Computed values

* HfTi3Si4 (space group Pmn21), Pmn21 order with 40% unlike pairs: r2SCAN meta-GGA D_calc 5.880 g/cc, average nearest-neighbor distance 2.497 angstrom, cell parameter a 3.667 angstrom, unit-cell parameter b 13.22 angstrom, c-axis length 5.059 angstrom
* GeAl2SnO6 (space group R3, no. 146): DFT (PBE) D_calc 5.302 g/cc, average nearest-neighbor distance 1.958 angstrom, cell parameter a 5.213 angstrom, c-axis length 13.62 angstrom, mean distance d_avg of the 6 nearest atoms from the Ge site 2.325 angstrom
* BaCuIrAs2 (space group I-4m2): DFT (PBE) D_calc 8.229 g/cc, average nearest-neighbor distance 2.675 angstrom, cell parameter a 4.218 angstrom, mean distance d_avg of the 4 nearest atoms from the Ir site 2.475 angstrom
* rock salt SrSe (space group Fm-3m, no. 225): DFT (PBEsol) D_calc 4.632 g/cc, average nearest-neighbor distance 3.102 angstrom, cell parameter a 6.205 angstrom, mean distance d_avg of the 6 nearest atoms from the Sr site 3.102 angstrom [expt.: density = 4.54 g/cm³, a = 6.23 Å (cF8)]
* CoPd (space group R-3m, no. 166): DFT (PBEsol) D_calc 10.72 g/cc, average nearest-neighbor distance 2.610 angstrom, cell parameter a 2.643 angstrom, c-axis length 12.71 angstrom, shortest interatomic distance involving Pd 2.610 angstrom
* KScHf2O6 (space group Pmm2, no. 25): r2SCAN meta-GGA D_calc 6.372 g/cc, average nearest-neighbor distance 2.063 angstrom, cell parameter a 3.594 angstrom, unit-cell parameter b 7.858 angstrom, c-axis length 4.956 angstrom, mean distance d_avg of the 5 nearest atoms from the Hf site 2.005 angstrom
* TiMo (space group Cmmm, no. 65): DFT-LDA D_calc 7.955 g/cc, average nearest-neighbor distance 2.608 angstrom, cell parameter a 3.100 angstrom, unit-cell parameter b 4.618 angstrom, c-axis length 4.194 angstrom, mean distance d_avg of the 8 nearest atoms from the Mo site 2.694 angstrom
* LiGaO2 (space group I41/amd): DFT (PBE) D_calc 4.996 g/cc, average nearest-neighbor distance 1.989 angstrom, cell parameter a 4.087 angstrom, c-axis length 8.648 angstrom, mean distance d_avg of the 6 nearest atoms from the Ga site 2.025 angstrom [expt.: LiGaO2 (orthorhombic, point group mm2, Pna21): density = 4.187 g/cm³ (single crystal)]
* NaTlF4 (space group R-3m): DFT-LDA D_calc 6.591 g/cc, average nearest-neighbor distance 2.196 angstrom, cell parameter a 3.880 angstrom, c-axis length 17.59 angstrom, mean distance d_avg of the 8 nearest atoms from the Tl site 2.256 angstrom
* Cd5ZnO6 (space group P-3m1, no. 164): DFT-LDA D_calc 8.300 g/cc, average nearest-neighbor distance 2.280 angstrom, cell parameter a 3.234 angstrom, c-axis length 15.98 angstrom, mean distance d_avg of the 6 nearest atoms from the Cd site 2.320 angstrom
* ZrTaNbN3 (space group C2/c): DFT (PBE) D_calc 10.01 g/cc, cell parameter a 5.552 angstrom, unit-cell parameter b 9.387 angstrom, c-axis length 5.455 angstrom, conventional-cell β 108.2 deg
* Pb3Nb2SnO9 (space group Pm, no. 6): r2SCAN meta-GGA D_calc 7.583 g/cc, average nearest-neighbor distance 2.051 angstrom, cell parameter a 6.079 angstrom, unit-cell parameter b 3.873 angstrom, c-axis length 10.07 angstrom, conventional-cell β 98.72 deg
* FeCoCu (space group P3m1, no. 156): DFT (PBEsol) D_calc 9.129 g/cc, average nearest-neighbor distance 2.443 angstrom, cell parameter a 2.466 angstrom, c-axis length 6.161 angstrom, mean distance d_avg of the 12 nearest atoms from the Cu site 2.499 angstrom
* Bi-I: DFT (PBEsol) D_calc 10.08 g/cc, average nearest-neighbor distance 3.080 angstrom, cell parameter a 4.528 angstrom, c-axis length 11.63 angstrom, shortest interatomic distance involving Bi 3.080 angstrom [expt.: density = 9.8 g/cm³ (rhombohedral, 298 K), a = 4.533, c = 11.797 Å (A7)]
* Sn2ZnTe3 (space group P-3m1, no. 164): DFT (PBE) D_calc 6.428 g/cc, average nearest-neighbor distance 3.055 angstrom, cell parameter a 4.372 angstrom, c-axis length 10.70 angstrom, mean distance d_avg of the 6 nearest atoms from the Zn site 2.952 angstrom
* Ti2MoAl5 (space group Pmm2, no. 25): DFT (PBEsol) D_calc 4.416 g/cc, average nearest-neighbor distance 2.696 angstrom, cell parameter a 3.812 angstrom, unit-cell parameter b 4.051 angstrom, c-axis length 7.952 angstrom, mean distance d_avg of the 12 nearest atoms from the Mo site 2.776 angstrom